Calculated properties

Task: estimate the DFT-r2SCAN result for a Ga atom (bonded to 4 O; 3.39 Å from the defect) at interstitial H (charge +1; as a hydroxyl; nearest metals Ga at 2.4 Å, Ga at 2.7 Å, Ga at 3.1 Å, Ga at 3.3 Å and Ga at 3.3 Å) in a-Ga$_{2}$O$_{3}$ (remark: such values missed their lab check; a learned potential made the glass).
Answer: quadrupole interaction constant C_Q of the ⁷¹Ga nucleus 17.9 MHz and quadrupolar asymmetry parameter η$_{Q}$ 0.58

Q: What does HSE06 on r2SCAN geometries give for a Ga atom (bonded to 5 O; 3.44 Å from the defect) at an O vacancy (charge 0; the missing O was bonded to 2 Ga and 1 Zn; nearest metals Ga at 1.4 Å, Ga at 1.5 Å, Zn at 2.1 Å, Zn at 3.1 Å and Ga at 3.1 Å) in amorphous Ga-Zn-O with Ga:Zn = 2:1 (remark: such values missed their lab check; a learned potential made the glass)?
A: The quadrupole interaction constant C_Q of the ⁷¹Ga nucleus is 20.3 MHz.

Task: estimate the DFT-r2SCAN result for a Ga atom (bonded to 4 O at 1.81 to 1.90 Å) (the 2nd highest in coupling of 3 such) in amorphous oxide with a metal composition of In:Ga:Zn = 1:4:1 (quenched structure 6, no defects) (remark: such values missed their lab check; a learned potential made the glass; the sign means little, as η is near 1).
Answer: quadrupole interaction constant C_Q of the ⁷¹Ga nucleus 13.9 MHz and quadrupolar asymmetry parameter η$_{Q}$ 0.92

Task: estimate the DFT-r2SCAN result for a Ga atom (bonded to 4 O; 3.45 Å from the defect) at an O vacancy holding one H (charge +1; as H on metal; the missing O was bonded to 2 In and 2 Ga; nearest metals Ga at 1.8 Å, Ga at 2.6 Å, In at 2.7 Å, Ga at 3.5 Å and Ga at 3.5 Å) in amorphous In-Ga-O with In:Ga = 2:1 (remark: such values missed their lab check; a learned potential made the glass; includes a lasting rearrangement of the glass).
Answer: quadrupole interaction constant C_Q of the ⁷¹Ga nucleus 14.6 MHz and quadrupolar asymmetry parameter η$_{Q}$ 0.88

Q: What does DFT-r2SCAN give for a Ga atom (neighbours O at 1.76, 1.82, 1.85 and 1.88 Å; nearest metal Ga at 3.05 Å; 2.88 Å from the defect) at an O vacancy (charge +2; the missing O was bonded to 2 Ga; nearest metals Ga at 2.7 Å, Ga at 2.7 Å, Ga at 2.9 Å, Ga at 2.9 Å and Ga at 3.4 Å) in amorphous In-Ga oxide (In:Ga = 1:5) (remark: such values missed their lab check; a learned potential made the glass; includes a lasting rearrangement of the glass; the sign means little, as η is near 1)?
A: The quadrupole interaction constant C_Q of the ⁷¹Ga nucleus is -17.7 MHz and the quadrupolar asymmetry parameter η$_{Q}$ is 0.99.

Task: estimate the DFT-r2SCAN result for a Ga atom (bonded to 5 O; 3.85 Å from the defect) at an O vacancy (charge 0; the missing O was bonded to 3 In and 1 Ga; nearest metals In at 1.7 Å, Ga at 2.1 Å, In at 2.3 Å, In at 2.4 Å and Ga at 3.0 Å) in amorphous In-Ga-O with In:Ga = 1:2 (remark: such values missed their lab check; a learned potential made the glass).
Answer: quadrupole interaction constant C_Q of the ⁷¹Ga nucleus 16.7 MHz and quadrupolar asymmetry parameter η$_{Q}$ 0.40

Task: estimate the LAK on r2SCAN geometries result for a Ga atom (bonded to 4 O; 2.46 Å from the defect) at interstitial H (charge +1; as a hydroxyl; nearest metals Ga at 2.4 Å, Ga at 2.5 Å, In at 2.6 Å, Ga at 2.7 Å and In at 3.0 Å) in amorphous oxide with a metal composition of In:Ga:Zn = 1:2:1 (remark: such values missed their lab check; a learned potential made the glass).
Answer: quadrupole interaction constant C_Q of the ⁷¹Ga nucleus 15.5 MHz

Q: What does HSE06 on r2SCAN geometries give for a Ga atom (bonded to 5 O; to 4 O without the defect; 3.68 Å from the defect) at an O vacancy holding one H (charge -1; as H on metal; the missing O was bonded to 3 In and 1 Ga; nearest metals Ga at 1.9 Å, In at 2.4 Å, In at 2.6 Å, In at 2.7 Å and In at 3.1 Å) in amorphous In-Ga-O with In:Ga = 1:1 (remark: such values missed their lab check; a learned potential made the glass; it may ionize in a larger cell; metals trap two of the electrons, and in HSE06 such forms are almost never as stable as charge +1; includes a lasting rearrangement of the glass; the sign means little, as η is near 1)?
A: The quadrupole interaction constant C_Q of the ⁷¹Ga nucleus is 18.8 MHz.

Task: estimate the LAK on r2SCAN geometries result for a Ga atom (bonded to 5 O; 3.35 Å from the defect) at an O vacancy holding one H (charge -1; as H on metal; the missing O was bonded to 3 Ga; nearest metals Ga at 1.8 Å, Ga at 1.8 Å, Ga at 2.5 Å, Ga at 3.4 Å and Ga at 3.7 Å) in amorphous Ga-Zn-O with Ga:Zn = 5:1 (remark: such values missed their lab check; a learned potential made the glass; metals trap two of the electrons).
Answer: quadrupole interaction constant C_Q of the ⁷¹Ga nucleus 20.4 MHz

Task: estimate the HSE06 on r2SCAN geometries result for a Ga atom (bonded to 4 O; 3.24 Å from the defect) at an O vacancy (charge +2; the missing O was bonded to 4 Zn; nearest metals Zn at 2.1 Å, Zn at 2.4 Å, Zn at 2.6 Å, Zn at 3.0 Å and Ga at 3.2 Å) in amorphous Ga-Zn-O with Ga:Zn = 1:5 (remark: such values missed their lab check; a learned potential made the glass; includes a lasting rearrangement of the glass).
Answer: quadrupole interaction constant C_Q of the ⁷¹Ga nucleus -20.1 MHz

Task: estimate the HSE06 on r2SCAN geometries result for a Ga atom (neighbours O at 1.86, 1.90, 1.94, 2.05 and 2.07 Å; nearest metal Ga at 2.77 Å; 2.53 Å from the defect) at interstitial H (charge +1; as a hydroxyl; nearest metals Ga at 2.5 Å, In at 2.6 Å, In at 2.7 Å, Ga at 2.9 Å and Zn at 3.0 Å) in amorphous In-Ga-Zn oxide (In:Ga:Zn = 1:1:2) (remark: such values missed their lab check; a learned potential made the glass).
Answer: quadrupole interaction constant C_Q of the ⁷¹Ga nucleus 13.6 MHz and quadrupolar asymmetry parameter η$_{Q}$ 0.73

Task: estimate the HSE06 on r2SCAN geometries result for a Ga atom (bonded to 4 O; 3.04 Å from the defect) at an O vacancy holding one H (charge +1; as H on metal; the missing O was bonded to 1 Ga and 2 Zn; nearest metals Zn at 1.7 Å, Zn at 2.0 Å, Ga at 2.9 Å, Ga at 3.0 Å and Ga at 3.4 Å) in amorphous Ga-Zn-O with Ga:Zn = 1:1 (remark: such values missed their lab check; a learned potential made the glass).
Answer: quadrupole interaction constant C_Q of the ⁷¹Ga nucleus 15.0 MHz

Q: What does HSE06 on r2SCAN geometries give for a Ga atom (bonded to 4 O; 3.30 Å from the defect) at an O vacancy holding one H (charge +1; as H on metal; the missing O was bonded to 1 In, 1 Ga and 1 Zn; nearest metals Zn at 1.8 Å, In at 2.0 Å, Ga at 2.5 Å, Ga at 3.3 Å and In at 3.7 Å) in amorphous InGaZnO4 (cooled at 3 K/ps) (remark: such values missed their lab check; a learned potential made the glass)?
A: The quadrupole interaction constant C_Q of the ⁷¹Ga nucleus is 26.1 MHz.

Task: estimate the LAK on r2SCAN geometries result for a Ga atom (with a share of the trapped electrons; neighbours O at 1.86, 1.88 and 1.89 Å; nearest metal Zn at 2.45 Å; 1.65 Å from the defect) at an O vacancy (charge 0; the missing O was bonded to 2 In, 1 Ga and 1 Zn; nearest metals Zn at 1.6 Å, Ga at 1.7 Å, In at 2.4 Å, In at 2.6 Å and In at 3.5 Å) in amorphous oxide with a metal composition of In:Ga:Zn = 2:3:1 (remark: such values missed their lab check; a learned potential made the glass; the sign means little, as η is near 1).
Answer: quadrupole interaction constant C_Q of the ⁷¹Ga nucleus -7.2 MHz and quadrupolar asymmetry parameter η$_{Q}$ 0.81

Q: What does DFT-r2SCAN give for a Ga atom (bonded to 4 O; 3.57 Å from the defect) at an O vacancy with one H 4.0 Å away (charge -1; as H on metal; the missing O was bonded to 1 Ga and 2 Zn; the metals nearest to the vacant site are Zn at 1.4 Å, Zn at 1.7 Å, Ga at 2.1 Å, Ga at 3.1 Å and Zn at 3.2 Å) in amorphous Ga-Zn-O with Ga:Zn = 1:2 (remark: such values missed their lab check; a learned potential made the glass; metals trap two of the electrons, and in HSE06 such forms are almost never as stable as charge +1)?
A: The quadrupole interaction constant C_Q of the ⁷¹Ga nucleus is 10.7 MHz and the quadrupolar asymmetry parameter η$_{Q}$ is 0.78.

Q: What does DFT-r2SCAN give for a Ga atom (bonded to 4 O; 3.81 Å from the defect) at an O vacancy with one H 2.9 Å away (charge -1; as H on metal; the missing O was bonded to 1 In, 1 Ga and 2 Zn; the metals nearest to the vacant site are Ga at 1.7 Å, In at 1.9 Å, Zn at 2.2 Å, Zn at 2.3 Å and In at 3.6 Å) in amorphous oxide with a metal composition of In:Ga:Zn = 3:2:1 (remark: such values missed their lab check; a learned potential made the glass; it may ionize in a larger cell; metals trap two of the electrons, and in HSE06 such forms are almost never as stable as charge +1; the sign means little, as η is near 1)?
A: The quadrupole interaction constant C_Q of the ⁷¹Ga nucleus is 11.5 MHz and the quadrupolar asymmetry parameter η$_{Q}$ is 1.

Task: estimate the HSE06 on r2SCAN geometries result for a Ga atom (bonded to 4 O; 3.95 Å from the defect) at interstitial H (charge -1; as H on metal; nearest metals Zn at 1.7 Å, Zn at 1.9 Å, Zn at 2.0 Å, Zn at 3.1 Å and Zn at 3.4 Å) in amorphous oxide with a metal composition of In:Ga:Zn = 1:3:6 (remark: such values missed their lab check; a learned potential made the glass; usually not the lowest form at this charge; includes a lasting rearrangement of the glass; the sign means little, as η is near 1).
Answer: quadrupole interaction constant C_Q of the ⁷¹Ga nucleus 14.2 MHz

Q: What does DFT-r2SCAN give for a Ga atom (bonded to 5 O; 2.85 Å from the defect) at an O vacancy holding two H (charge +2; as one H on metal and a hydroxyl; the missing O was bonded to 2 Ga and 1 Zn; nearest metals Ga at 1.8 Å, Zn at 1.9 Å, Ga at 2.8 Å, Ga at 3.2 Å and In at 3.5 Å) in amorphous In-Ga-Zn oxide (In:Ga:Zn = 10:1:1) (remark: such values missed their lab check; a learned potential made the glass)?
A: The quadrupole interaction constant C_Q of the ⁷¹Ga nucleus is 23.6 MHz and the quadrupolar asymmetry parameter η$_{Q}$ is 0.16.

Task: estimate the DFT-r2SCAN result for a Ga atom (bonded to 4 O; 3.73 Å from the defect) at interstitial H (charge -1; as a hydroxyl; nearest metals In at 2.5 Å, Ga at 2.7 Å, In at 2.8 Å, In at 2.8 Å and In at 3.1 Å) in amorphous In-Ga-O with In:Ga = 3:1 (remark: such values missed their lab check; a learned potential made the glass; metals trap two of the electrons, and in HSE06 such forms are almost never as stable as charge +1).
Answer: quadrupole interaction constant C_Q of the ⁷¹Ga nucleus -12.2 MHz and quadrupolar asymmetry parameter η$_{Q}$ 0.36

Q: What does HSE06 on r2SCAN geometries give for a Ga atom (bonded to 4 O; 3.46 Å from the defect) at interstitial H (charge -1; as H on metal; nearest metals In at 1.8 Å, Ga at 1.9 Å, Ga at 2.7 Å, Ga at 3.2 Å and In at 3.2 Å) in amorphous In-Ga-Zn oxide (In:Ga:Zn = 2:1:1) (remark: such values missed their lab check; a learned potential made the glass; the structure isn't a minimum in HSE06; usually not the lowest form at this charge; includes a lasting rearrangement of the glass; the sign means little, as η is near 1)?
A: The quadrupole interaction constant C_Q of the ⁷¹Ga nucleus is -22.5 MHz.

Q: What does LAK on r2SCAN geometries give for a Ga atom (bonded to 4 O; 2.60 Å from the defect) at an O vacancy holding two H (charge +2; as one H on metal and a hydroxyl; the missing O was bonded to 1 Ga and 3 Zn; nearest metals Zn at 1.9 Å, Zn at 2.0 Å, Zn at 2.3 Å, Ga at 3.1 Å and Zn at 3.4 Å) in amorphous oxide with a metal composition of In:Ga:Zn = 2:1:3 (remark: such values missed their lab check; a learned potential made the glass)?
A: The quadrupole interaction constant C_Q of the ⁷¹Ga nucleus is -11.1 MHz.